Si (silicon), Fe in an interstitial position next to a substitutional Zn dopant, charge -1, spin 3/2, about C3v symmetry, nucleus: Si with 4 Si at 2.34 to 2.37 Å, 4.44 Å from the atom with the most spin, mean of 6 alike / hybrid DFT (HSE06) / net spin on the atom (in its Voronoi cell): 0.006 electrons / net s spin on the atom (in its PAW sphere): 0.001 electrons / net p spin on the atom (in its PAW sphere): 0.001 electrons
HfO2 (space group Pca21), vacancy of O next to a vacancy of O, charge -1, spin 1/2, on the O site with 4 Hf at a mean 2.18 Å and the O site with 4 Hf at a mean 2.18 Å, about C1 symmetry, nucleus: Hf with 6 O at 2.03 to 2.20 Å, 3.32 Å from the atom with the most spin / PBEsol on HSE06 geometries (remark: this charge is never the stable one; the electron may be partly the host's own) / net spin on the atom (in its Voronoi cell): 0.036 electrons
4H-silicon carbide (space group P63mc), N in an interstitial position next to a F atom occupying a C lattice site, 4H polytype, charge +1, spin 1/2, on the hexagonal site of C, about Cs symmetry, nucleus: F with 1 Si at 1.62 Å, part of the defect, 1.96 Å from the atom with the most spin / r2SCAN on HSE06 geometries (remark: a lower, rearranged state exists) / net spin on the atom (in its Voronoi cell): 0.086 electrons